Simulation summary

Cu2CdO4 (Fd-3m) by HSE06 → theoretical E_gap 0.00 eV
SrPuO4 (R-3m), Nb substitutional on Pu, site fraction 1/4 by PBEsol → unit-cell edge length c 17.60 Å, mean distance between the dopant and its 2 nearest neighbours 1.883 Å, ΔV/V (per-atom volumes) 5.348 %
MnNiSn (F-43m) by PBEsol → average DOS within approximately ±0.4 eV of the Fermi level 0.598 states/eV per atom, spin polarisation of the electronic states near the Fermi level 10.70 %, maximum atom-resolved spin moment 3.244 Bohr magnetons
K2CdSbH(010) slab (P21/m), 4.8 Å slab by mBEEF (remark: doubtful: it includes the strain energy of another functional's geometry) → surface energy γ 0.28 J m-2
YGaN2(11-20) slab (P3m1), 3.5 Å slab by rSCAN → VBM depth below vacuum 3.84 eV
Ga4Al2N5P (Cm), neutral N vacancy (site 3 of 5), 36-atom supercell, referenced to the pure elements by PET-OMat-S (machine-learned potential) → E_form 3.46 eV
SrMnTeO6 (P312), neutral O interstitial, 27-atom cell by r2SCAN+rVV10 → cell spin magnetic moment 9 Bohr magnetons, maximum atom-resolved spin moment 2.637 Bohr magnetons
CuNiV2O7 (Cc) by MACE-MPA-0 (machine-learned potential) → Hill shear modulus 25.33 GPa, Young's modulus (Voigt–Reuss–Hill average) 66.60 GPa, frequency of the highest optical mode at Γ in the computed cell 895.8 cm-1, alloy formation enthalpy from the C2/c parent compounds Cu2V2O7 and Ni2V2O7 9.812 meV/atom, Poisson's ratio (Voigt–Reuss–Hill average) 0.315, longitudinal wave speed c_L in a polycrystal 5.063 km s⁻¹
BaBi2O4 (C2/m) by PBEsol+D3 (remark: doubtful: it includes the strain energy of another functional's geometry) → ΔH_f -1.77 eV/atom
NiAg11Sn4 (Pmm2), Bi substitutional on Sn (site 1 of 4), site fraction 1/8 by HSE06 (remark: doubtful: it includes the strain energy of another functional's geometry) → substitution energy E_sub 0.14 eV
Ti2Pt9Zn (P4/mmm), Ag substituting for Pt (site 4 of 4), 1 in 18 by PBEsol → average DOS within approximately ±0.4 eV of the Fermi level 0.445 states/eV per atom
Rb2TcF6 (P-3m1), neutral F vacancy, 27-atom supercell, referenced to the pure elements by r²SCAN → E_form 4.59 eV